Q: What does AM05 give for rhombohedral ZrHgTe2 (space group R-3m, rhombohedral) (remark: doubtful: it relaxed to a cell whose proportions differ from the given one's by over 8%)?
A: The volume is 28.0 Å³/atom.

Task: estimate the PBEsol result for rhombohedral SrCdSSe (space group R3m, rhombohedral) (remark: doubtful).
Answer: hole mass (harmonic mean over directions) 0.476 m_e

Task: estimate the PBEsol result for zircon-type LuVO4 (space group I41/amd).
Answer: lowest optical phonon at the zone centre (negative if imaginary) 93.15 cm⁻¹, mean electronic relative permittivity 4.494, long-wavelength refractive index (mean over directions) 2.120 and birefringence (extraordinary less ordinary index) 0.195

Task: estimate the LDA result for VWSe3Te (space group P3m1).
Answer: volume 20.4 Å³/atom

Task: estimate the N12 result for tetragonal RbCaH2F (space group P4/mmm, tetragonal) (-0.8% uniaxial strain along [100]) (remark: without LO-TO splitting).
Answer: highest zone-center phonon 1136 cm-1

Task: estimate the HISS result for monoclinic InBiS4 (space group P2/c, monoclinic).
Answer: calculated band gap 0.77 eV

Q: What does r²SCAN+SOC give for tetragonal YFe2GeSi (space group I4mm, tetragonal) (+0.75% biaxial strain in the (001) plane)?
A: The density of states within about 0.2 eV of the Fermi level is 0.575 states/eV per atom.

Task: estimate the PBEsol result for cubic Ba2LuVO6 (space group Fm-3m, cubic).
Answer: static dielectric constant 85.3

Task: estimate the HSE06 result for RhSi2 (space group Fm-3m).
Answer: calculated band gap 0.00 eV

Q: What does HISS give for tetragonal BaMgAg2In (space group I-4m2, tetragonal)?
A: The calculated band gap is 0.00 eV.

Task: estimate the HSE06 result for orthorhombic ordered YP0.75Sb0.25 (space group Cmmm, orthorhombic) (remark: without LO-TO splitting).
Answer: highest zone-center phonon 297 cm-1

Q: What does PET-MAD-S 1.6 (machine-learned potential) give for rhombohedral ordered CaS0.5Se0.5 (space group R-3m, rhombohedral) (-1.5% uniaxial strain along [0001])?
A: The energy relative to the unstrained cell is 1.274 meV/atom and the uniaxial stress, positive in tension is -1.080 GPa.

Task: estimate the r²SCAN+D3(BJ) result for 1T-HfSe2 (space group P-3m1, trigonal) (at 3 GPa) (remark: without LO-TO splitting).
Answer: highest zone-center phonon 230 cm-1

Task: estimate the optB86b-vdW result for monoclinic K2ScSbS4 (space group P2/m, monoclinic).
Answer: formation energy -1.41 eV/atom

Task: estimate the r2SCAN result for tetragonal MoRh3Zn2 (space group P4/mmm, tetragonal).
Answer: resistivity times mean free path, ρλ (along c) 14.15 10⁻¹⁶ Ω m²

Q: What does HSE06 give for rhombohedral FeAuF6 (space group R-3, rhombohedral) (on the lattice of RuAuF6) (remark: doubtful)?
A: The magnetic moment is 0.38 μB/atom.